First-principles data

Compound, Space group, System, Functional, Remark, Result
tetragonal AuLaSi, I4̄m2, -, r²SCAN+D4, doubtful: it includes the strain energy of another functional's geometry, formation energy -0.91 eV per atom
tetragonal ZnAu₃Y₄, P4/mmm, -, PET-MAD-S 1.6 (machine-learned potential), -, volume 23.1 Å³ per atom
BaZnO2, P3121, -2% uniaxial strain along [1-100], DFT-r2SCAN, -, calculated smallest direct gap 2.828 eV
triclinic CaSrCl₂Br₂, P1̄, -, DFT-PBEsol, -, transverse speed of sound in a polycrystal 1.816 km/s; elastic Debye temperature 195.3 K